dicobalt hexacarbonyl tert-butylacetylene adsorbed on bare TiN(111), ending in Ti (not dissociated, surface concentration 0.68E14 cm-2) was studied in r2SCAN+rVV10 (remark: partly dissociated, with a bond stretched by over 18%; may include a change of the slab's magnetic state; the slab's magnetism is unchecked; the slab's magnetism is probably much exaggerated; at best metastable, as a reacted form is lower in r2SCAN+rVV10), where its d_min(Co_ads-Ti_surf) equals 2.55 Å, its d_min(C_ads-Ti_surf) equals 2.09 Å, its d_min(O_ads-Ti_surf) equals 2.01 Å, its d_min(H_ads-Ti_surf) equals 1.95 Å, its maximum change in Co–C bond length upon adsorption equals 1.055 Å and its maximum change in C–O bond length upon adsorption equals 0.254 Å.